Simulation summary

Sc3Ni4Ge2Si2 [Immm] by DFT (PBE) → ΔH_f -0.82 eV/atom